Relaxed structures from a DFT study of a free-standing (-111) film of 5 cation layers cut from monoclinic (P21/c) Hf0.5Zr0.5O2; Hf and Zr in alternate planes, with 2 × (O replaced by 2 F) on each face per 44 Å² cell

They can include metastable forms, forms that only their symmetry keeps from distorting, and reference structures, such as a clean host or a free molecule. Many lattices were held, and may come from another functional. Learned potentials proposed many of the starting structures, and made any amorphous part.

A film (8 F, 10 Hf, 36 O and 10 Zr atoms), relaxed in r2SCAN+rVV10:
64
Lattice="6.7262 0 0 3.2387 6.5365 0 0 0 30.8" pbc="T T F"
F 1.476 1.698 7.022
F 4.864 5.719 7.282
F 8.463 4.404 7.628
O 5.561 3.486 8.205
F 6.543 0.113 8.432
Zr 3.686 4.486 8.523
Zr 2.009 0.905 8.691
O 3.37 2.47 8.735
O 7.17 6.534 8.757
Hf 5.245 1.626 8.95
Hf 7.042 4.524 9.199
O 7.304 2.253 9.58
O 5.057 5.464 9.793
O 9.006 4.673 10.062
O 5.12 1.825 10.859
O 2.363 1.15 11.212
O 6.84 4.29 11.297
Zr 7.137 2.049 11.694
O 0.18 0.034 11.896
Hf 5.353 5.695 11.947
Zr 8.841 5.007 12.096
O 4.048 4.088 12.162
Hf 3.814 2.081 12.433
O 7.327 6.403 12.719
O 1.864 3.018 12.919
O 5.78 2.241 13.268
O 5.151 5.997 13.965
O 9.094 5.25 14.35
O 3.601 1.852 14.533
Zr 7.104 6.165 14.863
Hf 2.12 3.262 15.134
O 6.921 4.143 15.065
O 7.554 1.672 15.328
Zr 5.611 2.563 15.272
Hf 3.855 6.199 15.551
O 4.107 3.994 15.877
O 5.375 0.574 16.07
O 5.787 6.357 16.438
O 1.934 3.543 17.131
O 5.875 2.803 17.515
O 3.623 5.975 17.687
Zr 3.901 3.745 17.991
Hf 5.625 0.818 18.334
O 3.706 1.726 18.27
Zr 2.385 0.144 18.451
O 7.557 5.775 18.468
Hf 7.335 3.769 18.702
O 0.903 1.563 19.084
O 5.379 4.684 19.205
O 2.561 4.012 19.55
O 5.467 1.052 20.336
O 2.655 0.315 20.728
O 7.123 3.557 20.808
Zr 0.683 1.285 21.203
O 4.334 3.33 21.518
Zr 2.429 4.196 21.495
Hf 5.643 4.874 21.508
O 3.751 5.808 21.648
Hf 4.073 1.367 21.958
F 7.753 5.7 22.033
O 2.167 2.319 22.214
F 6.065 1.609 22.73
F 5.814 4.716 23.393
F 3.788 0.907 23.778
